Computed values

With r2SCAN+rVV10, we obtain for NaRaSb (sodium radium antimonide) (P-62m) a minimum Na–Sb interatomic distance of 3.31 Å and a minimum Ra–Sb interatomic distance of 3.61 Å.

With r²SCAN, we obtain for the W-Rh-Ir compound W2RhIr (Pmmm) a DOS at the Fermi level of 0.41 per eV per atom.

Calculations on the Fe-Cu compound FeCu3 (R-3m) with r²SCAN yield a reflectivity for light of wavelength 450 nm of 55 %, a reflectivity for light of wavelength 550 nm of 58 %, a reflectivity for light of wavelength 633 nm of 64 % and a reflectivity for light of wavelength 650 nm of 66 %.

Calculations on the La-Ir-Pt-Sn compound La3IrPt2Sn3 (P-62m) with r²SCAN yield a number of electrons in occupied 5d states per La atom of 2.2, a DOS-weighted average of E − E_F over occupied La 5d states of -2.67 eV, a number of electrons in occupied 4f states per La atom of 0.2, a DOS-weighted average of E − E_F over occupied La 4f states of -1.97 eV, a number of electrons in occupied 5d states per Ir atom of 8.1 and a DOS-weighted average of E − E_F over occupied Ir 5d states of -2.55 eV.

Calculations on Na4Ca2SiP4 (Cc) with HSE yield a theoretical bandgap energy of 1.70 eV.

With r²SCAN, we obtain for AgMgCr4Se8 (silver magnesium chromium selenide) (F-43m) a saturation magnetic polarisation J_s of 0.43 T and a spin polarisation at the Fermi level of 61 %.

With r2SCAN+rVV10, we obtain for BaPbMgTe3 (P21/m) a magnesium electric field gradient (V_zz) of -0.66 ×10²¹ V/m², a quadrupole asymmetry parameter for magnesium of 0.68, an abs(C_Q) for Mg of 3.18 MHz and a highest ν_NQR(Mg) of 0.886 MHz.

Calculations on Pt7Ge2B2 (Cmmm) with r²SCAN yield an electronic density of states N(E_F) with SO coupling of 0.23 per eV per atom.

With r2SCAN shifted to the HSE06 gap, we obtain for Ca3YAs3 (calcium yttrium arsenide) (P213) a n(0) of 3.11, a clamped-ion dielectric permittivity ε(∞) of 9.70, a refractive index at a wavelength of 589 nm of 3.96, a direct absorption onset at α = 1 μm⁻¹ of 1.73 eV, a theoretical blueshift of the absorption onset from the bandgap of 0.07 eV and a direct absorption onset at α = 10 μm⁻¹ of 2.17 eV.

Calculations on the Ca-Pt-Zn compound CaPtZn4 (F-43m) with r²SCAN yield a theoretical lowest direct energy gap with spin–orbit effects of 0.99 eV.

With r2SCAN shifted to the HSE06 gap, we obtain for Ba4Nb2O9 (barium niobium oxide) (P-3m1) a n(0) of 2.00, a clamped-ion dielectric permittivity ε(∞) of 4.02, a refractive index at a wavelength of 589 nm of 2.05, a birefringence Δn at long wavelengths of 0.039, an optical birefringence at 589 nm of 0.042 and a V_d of 31.

Calculations on hexagonal perovskite Ba3MgRu2O9 with r²SCAN yield a bulk/shear modulus ratio of 1.90, a compressional wave velocity of 5.62 km/s, a sound velocity v_T (shear mode) of 3.12 km/s, a Debye sound velocity v_D of 3.48 km/s, a Debye temperature of 433 K and a κ_min of 1.2 W/(m·K).